DFT results

r²SCAN+U run on monoclinic lanthanum nickel manganite finished: me* = 1.30 m_e
r²SCAN+rVV10 run on Y₄HgTe₃ (space group Pm3̄m) finished: hyperbolic bandwidth = 0.00 eV, chroma = 9, CIE 1976 lightness (L*) = 58, red–green coordinate a* = 8, b* color value (+ yellow, − blue) = -2, lowest plasma energy ħω_p over all polarisations = 2.89 eV
r²SCAN run on HfTiV₂Ga₂ (space group Amm2) finished: cell volume per atom = 15.8 Å³/atom
r²SCAN run on UTiV₂O₁₀ (space group Fddd) finished: cell volume per atom = 12.3 Å³/atom